Computed values

reaction Rh(acac)(CO)2* → Rh(acac)(CO)* + CO* on Rh(111) precovered with 5.7 NH per nm², 1.57 nm² cell, acac: acetylacetonate by harmonic transition-state theory on rev-vdW-DF2 (remark: this method missed its lab check on clean surfaces' barriers; may be too fast, as any rise to the separated fragments isn't counted) -> log10 k_fwd (s⁻¹) at 200 °C 9.8, log10 k_fwd (s⁻¹) at 300 °C 10.4, log10 k_fwd (s⁻¹) at 400 °C 10.8, log₁₀ of the reaction probability per gas-surface collision at 300 °C, without blocking by the layer 0.0
elementary step SiH3* → SiH2* + H* on the Si-terminated (011) surface of IrSi (axes b < a < c) by harmonic transition-state theory on rev-vdW-DF2 (remark: this method missed its lab check on barriers; the saddle is mainly another motion than the bond's breaking; further bonds break past the saddle) -> log10 k_fwd (s⁻¹) at 200 °C 8.4, log10 k_fwd (s⁻¹) at 300 °C 9.2, log10 k_fwd (s⁻¹) at 400 °C 9.7, base-10 logarithm of the per-site reverse rate constant in s⁻¹ at 300 °C and unit coverages 6.6
*CFO → *CO + *F over Mo(110) by harmonic transition-state theory on rev-vdW-DF2 (remark: this method missed its lab check on barriers) -> log10 k_fwd (s⁻¹) at 200 °C 11.0, log10 k_fwd (s⁻¹) at 300 °C 11.3, log10 k_fwd (s⁻¹) at 400 °C 11.5, base-10 logarithm of the per-site reverse rate constant in s⁻¹ at 300 °C and unit coverages -1.1
detachment of acac from SiH2 in SiH2OC(CH3)(CHC(CH3)(O))* on Ru(0001), with both fragments remaining adsorbed, acac: acetylacetonate by harmonic transition-state theory on rev-vdW-DF2 (remark: this method missed its lab check on barriers) -> log10 k_fwd (s⁻¹) at 200 °C 8.0, log10 k_fwd (s⁻¹) at 300 °C 9.0, log10 k_fwd (s⁻¹) at 400 °C 9.8, base-10 logarithm of the per-site reverse rate constant in s⁻¹ at 300 °C and unit coverages 8.5
Langmuir–Hinshelwood step Al(N(CH3)2)* + H* → Al* + HN(CH3)2* on Al3Sc(111) (Al/Sc termination) by harmonic transition-state theory on optB88-vdW//rev-vdW-DF2 (remark: the same calculation in rev-vdW-DF2 missed its lab check on barriers; the saddle is only one stage's, and another may be higher; a lower path, on which other bonds change too, may exist; DFT didn't follow the whole path) -> log10 of the forward rate coefficient in s⁻¹ per surface site at 200 °C, for unit coverages of the reactants -3.0, log10 of the forward rate coefficient in s⁻¹ per surface site at 300 °C, for unit coverages of the reactants -0.2, log10 of the forward rate coefficient in s⁻¹ per surface site at 400 °C, for unit coverages of the reactants 1.7, base-10 logarithm of the per-site reverse rate constant in s⁻¹ at 300 °C and unit coverages 2.8
the reaction Mo(NH2)Cl2* → Mo(NH)Cl2* + H* on Mo/N-terminated β-Mo2N(001) by harmonic transition-state theory on r2SCAN+rVV10//rev-vdW-DF2 (remark: the same calculation in rev-vdW-DF2 missed its lab check on barriers) -> log10 k_fwd (s⁻¹) at 200 °C -2.4, log10 k_fwd (s⁻¹) at 300 °C 0.4, log10 k_fwd (s⁻¹) at 400 °C 2.4, base-10 logarithm of the per-site reverse rate constant in s⁻¹ at 300 °C and unit coverages -1.3
Ir(111) surface step HCHO(a) → HCO(a) + H(a) (1.9 MeCp/nm² preadsorbed), slab cell with a surface area of 1.61 nm² by harmonic transition-state theory on optB88-vdW//rev-vdW-DF2 (remark: the same calculation in rev-vdW-DF2 missed its lab check on clean surfaces' barriers; the saddle is mainly another motion than the bond's breaking) -> log10 k_fwd (s⁻¹) at 200 °C 11.3, log10 k_fwd (s⁻¹) at 300 °C 11.5, log10 k_fwd (s⁻¹) at 400 °C 11.7, base-10 logarithm of the per-site reverse rate constant in s⁻¹ at 300 °C and unit coverages 5.7
the reaction CH3CHC* → CH2CHC* + H* on Al-terminated γ-TiAl(110) by harmonic transition-state theory on rev-vdW-DF2 (remark: this method missed its lab check on barriers) -> log10 k_fwd (s⁻¹) at 200 °C 2.0, log10 k_fwd (s⁻¹) at 300 °C 3.9, log10 k_fwd (s⁻¹) at 400 °C 5.3, base-10 logarithm of the per-site reverse rate constant in s⁻¹ at 300 °C and unit coverages 3.1
reaction SiCH3* → CH3* + Si* on Si-terminated C54-TiSi2(111) by harmonic transition-state theory on rev-vdW-DF2 (remark: this method missed its lab check on barriers; the surface itself rearranges) -> log10 k_fwd (s⁻¹) at 200 °C -1.7, log10 k_fwd (s⁻¹) at 300 °C 0.8, log10 k_fwd (s⁻¹) at 400 °C 2.6, base-10 logarithm of the per-site reverse rate constant in s⁻¹ at 300 °C and unit coverages 4.2
*CH2C(O)CHC(C)O → *CH2C(O)CHCC + *O over Co(0001) by harmonic transition-state theory on RPBE//rev-vdW-DF2 -> log10 k_fwd (s⁻¹) at 200 °C 2.3, log10 k_fwd (s⁻¹) at 300 °C 4.3, log10 k_fwd (s⁻¹) at 400 °C 5.6, base-10 logarithm of the per-site reverse rate constant in s⁻¹ at 300 °C and unit coverages -2.5
reaction cyclo[CH2CHCHCHCHCH]* → C6H6* + H* on Ru/Si-terminated CsCl-type RuSi(110) by harmonic transition-state theory on r2SCAN+rVV10//rev-vdW-DF2 (remark: the same calculation in rev-vdW-DF2 missed its lab check on barriers) -> log10 k_fwd (s⁻¹) at 200 °C 6.5, log10 k_fwd (s⁻¹) at 300 °C 7.8, log10 k_fwd (s⁻¹) at 400 °C 8.8, base-10 logarithm of the per-site reverse rate constant in s⁻¹ at 300 °C and unit coverages 5.4
the reaction TaCl* + H* → Ta* + HCl* on Al-terminated Al3Ta(110) by harmonic transition-state theory on r2SCAN+rVV10//rev-vdW-DF2 (remark: the same calculation in rev-vdW-DF2 missed its lab check on barriers; a lower minimum lies just before the saddle) -> log10 of the forward rate coefficient in s⁻¹ per surface site at 200 °C, for unit coverages of the reactants -11.9, log10 of the forward rate coefficient in s⁻¹ per surface site at 300 °C, for unit coverages of the reactants -7.5, log10 of the forward rate coefficient in s⁻¹ per surface site at 400 °C, for unit coverages of the reactants -4.4
Mo(CH3NCH2)* → Mo* + CH3NCH2* step on silicon-terminated tetragonal MoSi2(112) by harmonic transition-state theory on r2SCAN+rVV10//rev-vdW-DF2 (remark: the same calculation in rev-vdW-DF2 missed its lab check on barriers; no saddle was found on the path) -> log10 k_fwd (s⁻¹) at 200 °C -2.3, log10 k_fwd (s⁻¹) at 300 °C 0.7, log10 k_fwd (s⁻¹) at 400 °C 2.8, base-10 logarithm of the per-site reverse rate constant in s⁻¹ at 300 °C and unit coverages 8.1
the reaction WH2Cp2* + O* → WH2(cyclo[CCHCHCHCH])(Cp)* + OH* on W(110) by harmonic transition-state theory on rev-vdW-DF2 (remark: this method missed its lab check on barriers; the barrier may be far too high, as the path may not begin at the reactant's lowest pose) -> log10 of the forward rate coefficient in s⁻¹ per surface site at 200 °C, for unit coverages of the reactants -5.4, log10 of the forward rate coefficient in s⁻¹ per surface site at 300 °C, for unit coverages of the reactants -2.1, log10 of the forward rate coefficient in s⁻¹ per surface site at 400 °C, for unit coverages of the reactants 0.2, base-10 logarithm of the per-site reverse rate constant in s⁻¹ at 300 °C and unit coverages 2.0
reaction Al(CH3)3* + RhCl3* → Al(CH3)3Cl* + RhCl2* on the Al/Rh-terminated RhAl(110) surface by harmonic transition-state theory on RPBE//rev-vdW-DF2 (remark: close to its periodic image, so may depend on the cell's size; further bonds break past the saddle) -> log10 of the forward rate coefficient in s⁻¹ per surface site at 200 °C, for unit coverages of the reactants 8.0, log10 of the forward rate coefficient in s⁻¹ per surface site at 300 °C, for unit coverages of the reactants 8.6, log10 of the forward rate coefficient in s⁻¹ per surface site at 400 °C, for unit coverages of the reactants 9.1
W(CH3)_ads + H_ads -> W_ads + CH4_ads on t-WSi2(112) (Si-terminated) by harmonic transition-state theory on rev-vdW-DF2 (remark: this method missed its lab check on barriers; probably too high; only an estimate, as no saddle converged) -> log10 of the forward rate coefficient in s⁻¹ per surface site at 200 °C, for unit coverages of the reactants 0.7, log10 of the forward rate coefficient in s⁻¹ per surface site at 300 °C, for unit coverages of the reactants 3.0, log10 of the forward rate coefficient in s⁻¹ per surface site at 400 °C, for unit coverages of the reactants 4.6, base-10 logarithm of the per-site reverse rate constant in s⁻¹ at 300 °C and unit coverages 9.7